DFT results

Compound; Space group; System; Theory; Result
Gd₂Hg (102); I4/mmm; -; r²SCAN; surface energy γ 1.0 J m⁻²
YNiGe₂; Cmcm; -; PBEsol; formation energy from the elements -0.8 eV per atom
YPd₃Ga₂; P6/mmm; -; r²SCAN; calculated E_gap 0.0 eV
BiMg₃V₁₆O₃₆; P1; -; r²SCAN+U; atomic volume 12 A^3/atom
CaHg₃Te₄; P4̄3m; -; HSE06; calculated E_gap 0.8 eV
ZrSnO₄; Cmmm; -; HSE06; "calculated Eg^dir 3.96 eV; ρ 6.10 g/cm³; energy relative to competing phases 35 meV per atom"
cinnabar (HgS); -; interstitial fluorine atom; the study of a defect (r²SCAN+rVV10, against HSE06's band edges); "formation energy of the defect with the Fermi level at mid-gap, under growth conditions that favour it 1.18 eV; formation energy of the interstitial with the Fermi level at midgap, referenced to the pure element -1.33 eV"
Ti₂PtN; Cmcm; -; PBEsol; "modulus of elasticity in shear 97 GPa; elastic modulus 256 GPa"
BiIrO₄ (100); P2₁/c; -; RPBE; "RPBE ΔE_ads(*H) -1.14 eV; *OOH adsorption energy ΔE from RPBE 4.259 eV; ΔE(*H) − ΔE(*OOH) (GGA-RPBE) -5.40 eV"
Hf₃MnFe₈ (0001); P3m1; -; r²SCAN; surface energy γ 2.3 J m⁻²
Cu₂ZnIn₂S₅; C222₁; -; r²SCAN; ε_elec from r2SCAN 7.81
Sm2MgPdO6; P21/c; Ca on Sm's site; the study of a defect (r²SCAN, against HSE06's band edges, with one trapped carrier's self-interaction removed); dopant formation energy at mid-gap 0.52 eV
LuGa₇Al₈As₈P₈; P1; -; r²SCANh; net magnetization 0.0 μ_B/atom
CaRh₃P₂ (401̄); C2/m; -; r²SCAN; work function Φ 3.6 eV
double perovskite Sr₂ZnWO₆ (010); P2₁/c; -; r²SCAN; ionization potential 6.2 eV
Mg₃InN; Pm3̄m; -; HSE06; calculated E_gap 0.0 eV
CoSn (213̄0); P6₃/mmc; -; r²SCAN; surface energy γ 1.3 J m⁻²
YSeCl; Pmmn; -; r²SCAN+U, at the ground state's structure; estimated energy of the trivalent cerium 5d state below the bottom of the conduction band 0.34 eV
Sc₃As₂S (101̄2); P3̄m1; -; r²SCAN; work function Φ 3.4 eV
BiSc₆S₄; Cmcm; -; r²SCAN+rVV10; atomic volume 19 A^3/atom
Ba₂SnTe₃; Pnma; -; r²SCAN+rVV10; atomic volume 39 A^3/atom
Sr₃Ta₂O₇; I4/mmm; -; HSE06; atomic volume 14 A^3/atom
Fe₈Co; I4/mmm; -; r²SCAN; "elongation ratio of the Wulff shape 1; ECS flatness 1.01; mean surface energy of the equilibrium morphology 2.624 J m⁻²; 5 nm particle formation energy 0.177 eV per atom; sphericity of the Wulff shape 0.97"
HfTaB₃ (131); Cmcm; -; r²SCAN; surface energy γ 3.1 J m⁻²